DFT results

Q: What does HSE06 on r2SCAN geometries give for a Ga atom (neighbours O at 1.83, 1.85 and 1.87 Å; H at 1.61 Å; nearest metal Zn at 2.87 Å; 1.61 Å from the defect) at an O vacancy holding two H (charge 0; as two H on metals; the missing O was bonded to 2 Ga and 1 Zn; nearest metals Zn at 1.9 Å, Ga at 1.9 Å, Ga at 2.1 Å, Ga at 3.0 Å and Ga at 3.1 Å) in amorphous In-Ga-Zn oxide (In:Ga:Zn = 1:1:4) (remark: such values missed their lab check; a learned potential made the glass; includes a lasting rearrangement of the glass)?
A: The ⁷¹Ga quadrupolar coupling constant C_Q is -14.1 MHz and the quadrupolar asymmetry parameter ηQ is 0.38.

Q: What does PBEsol on rescaled r2SCAN geometries give for a free-standing (100) slab, 0.43 nm thick, of molybdenum silicide Mo3Si (space group Pm-3n) (3-atomic-layer film, mixed Mo–Si termination at each surface) (remark: not checked against measurements)?
A: The formation energy per atom relative to the bulk compound at 0 K (chemical potential of excess atoms taken from silicon in the diamond structure) is 1.178 eV atom⁻¹ and the surface energy per nominal area at 0 K (excess atoms referenced to diamond-cubic Si) is 2.80 J/m2.

Q: What does rev-vdW-DF2//r2SCAN+rVV10 give for the reaction O-H* + Hf(NMe2)4 → O-Hf(NMe2)3* + HNMe2 (Hf(NMe2)4 = tetrakis(dimethylamido)hafnium) at a full inhibitor layer of 1,2,4-triazole (bound by triazole + OH* → C2H2N3* + H2O; 4.2 per nm²) on amorphous HfO2 surface bearing 6.7 OH groups per nm² (supercell area of 1.19 nm²) (remark: not checked against measurements; a surface atom is drawn up, over an unknown barrier; one patch of a glass that a learned potential made)?
A: The ΔE, separated reactants → adsorbed products is -0.17 eV and the reaction energy including product desorption, relative to the separated reactants is 0.02 eV.

Q: What does LAK give for Ba (space group Fm-3m) (r2SCAN structure) (remark: the lattice has imaginary phonons at 295 K in one or more functionals)?
A: The ρ₀λ figure of merit in the constant-mean-free-path approximation is 75.2 ×10⁻¹⁶ Ω m².

Task: estimate the DD-r2SCAN result for Ni on In's site in bixbyite In2O3 (space group Ia-3) (on the In site with 6 O neighbours at a mean 2.18 Å, net spin 0 μB at charge +1 and 1 μB at charge 0) (remark: a lower electronic state was found; the host also self-traps holes; such values missed their lab check).
Answer: vertical emission energy for recombination of a valence band hole with the defect in charge state 0 0.05 eV and vertical photoionisation energy for hole release from charge state +1 2.39 eV

Task: estimate the transition-state theory on r2SCAN+rVV10 result for the reaction MoCl5 → MoCl4* + Cl* at a full inhibitor layer of acetic acid (bound by AcOH → C2H3O2* + ½ H2; 6.8 per nm²) on clean Co(0001) surface (A = 1.47 nm², P = 10 Pa) (remark: not checked against measurements; each molecule is taken to wait as the bound ion; from a constrained structure, not a true saddle; the adsorbed precursor is ionized, so this holds only at about one per cell; the inhibitors move aside, over an unknown barrier; with estimated vibrations).
Answer: activation energy for reaction out of the adsorbed state from the Arrhenius equation at 400 °C 1.43 eV, log10 of the first-order pre-exponential factor for reaction of the adsorbed species in s⁻¹ at 400 °C 12.1, log10 of the forward rate constant from the adsorbed state (s⁻¹) at 400 °C 1.4 and log10(r_fwd / s⁻¹) per site at 400 °C, reverse reaction neglected 0.9

Q: What does DD-PBE0 give for O_i in a-In-Ga-Zn-O (In:Ga:Zn = 1:2:1) (at a site where it rests at charge 0 as a peroxide ion, with O bonded to In at 2.14 Å, In at 2.20 Å, and O bonded to Zn at 2.01 Å, Zn at 2.21 Å, In at 2.25 Å) (remark: a learned potential made the glass; not checked against measurements, and a related check on crystals missed; one site in one model)?
A: The (0/2-) transition level below the conduction band is 1.26 eV and the (0/2-) transition level above the valence band is 2.58 eV.

Q: What does PBE0-D3(BJ)//ωB97X-D3(BJ) give for the gas-phase dissociation MoO2Cl(NEtMe) → MoO2Cl + NEtMe (remark: not checked against measurements)?
A: The 0 K bond dissociation energy is 3.60 eV.

Task: estimate the LAK on r2SCAN geometries result for an In atom (neighbours O at 2.06, 2.12, 2.14, 2.14 and 2.17 Å; nearest metal Ga at 2.87 Å; 2.61 Å from the defect) at interstitial H (charge +1; as a hydroxyl; nearest metals Zn at 2.5 Å, In at 2.6 Å, In at 2.9 Å, In at 3.1 Å and Ga at 3.2 Å) in amorphous In-Ga-Zn-O (In:Ga:Zn = 4:2:3) (remark: such values missed their lab check, which had only other elements; a learned potential made the glass).
Answer: QCC C_Q for In-115 270 MHz and quadrupolar asymmetry parameter ηQ 0.54

Q: What does PBEsol on rescaled r2SCAN geometries give for interstitial O in CoAl (space group Pm-3m) (under 1 bar each of H2O and H2, if no compound forms) (remark: not checked against measurements; run without spin, though r2SCAN would give the crystal moments)?
A: The log10 of the oxygen solubility (atoms per host atom) at 100 °C is -33.3, the log10 of the oxygen solubility (atoms per host atom) at 400 °C is -19.1 and the log10 of the oxygen solubility (atoms per host atom) at 800 °C is -12.4.

Q: What does HSE06 (relaxed in HSE06) give for a single H trapped at an O vacancy in amorphous Ga–Zn–O with an Ga:Zn cation ratio of 2:1 (remark: a learned potential made the glass; not checked against measurements; the RPA puts such levels lower in energy; some of its traps are shallow in r2SCAN, and may ionise in a larger cell)?
A: The std. dev. of the charge-state transition level ε(+1/-1) over sites is 0.27 eV and the σ of ε(+1/-1) over sites, after any downhill hop at each charge is 0.25 eV.

Q: What does scalar-relativistic r2SCAN give for an isolated pair of neutral Ti and Co atoms (lowest electronic state found, relative to the separate atoms) (remark: not checked against measurements; r2SCAN's free Ti atom has a configuration that isn't the lowest in CCSD(T); r2SCAN's free Co atom has a configuration that isn't the lowest in CCSD(T))?
A: The interaction energy ΔE_int at 0.8 Å is 158.5 eV, the interaction energy ΔE_int at 0.9 Å is 91.15 eV, the interaction energy ΔE_int at 1 Å is 52.03 eV, the interaction energy ΔE_int at 1.1 Å is 28.38 eV, the interaction energy ΔE_int at 1.2 Å is 14.24 eV and the interaction energy ΔE_int at 1.3 Å is 5.976 eV.

Task: estimate the r2SCAN meta-GGA result for a pair made of beryllium replacing gallium and carbon replacing oxygen in monoclinic Ga2O3 (charge +3, at a 6-fold site of Ga and a 4-fold site of O, C1 but nearly Cs symmetry, local vibrational mode: the 2nd highest of 3) (remark: its lab check passed, but had no case like this).
Answer: harmonic frequency ω 1266 cm⁻¹ and harmonic frequency with ¹³C substituted for ¹²C at the defect C atom 1240 cm⁻¹

Q: What does r2SCAN + Boltzmann transport with a constant relaxation time give for the lutetium platinum arsenide LuPtAs (space group P6_3/mmc) (r2SCAN lattice parameters and atomic positions) (remark: this method missed its lab check on Hall coefficients for a constant mean free path; so anisotropic that a polycrystal's value can lie far from the mean)?
A: The low-field ordinary Hall constant at 295 K for a field applied along the a direction (positive if hole-like) is -3.93 ×10⁻¹⁰ m³/C, the normal Hall coefficient at 295 K in a weak magnetic field parallel to c (negative for n-type conduction) is 24.7 ×10⁻¹⁰ m³/C and the ordinary RH at 295 K (low-field limit, directional average, negative if electron-like) is 5.61 ×10⁻¹⁰ m³/C.

Q: What does HSE06 hybrid DFT give for lithium replacing zirconium in zirconium oxide ZrO2 (space group P4_2/nmc) (remark: a further charge may be stable)?
A: The most positive stable charge is 2 e and the lowest stable charge state is -3 e.

Q: What does ωB97M-V/SMD//B3LYP-D4 with no outer waters give for aqueous [Ru(C2HO4)(H2O)5]²⁺ (octahedral, doublet, ligand bound by 1 carboxyl O, protonated at carboxyl O; ligand, in any protonation state: oxalate)?
A: The E_HOMO is -10.323 eV, the lowest virtual orbital energy εL (possibly a diffuse state) is -1.628 eV, the implicit solvation energy is -1034.9 kJ mol⁻¹ and the μ about the COM is 20.70 D.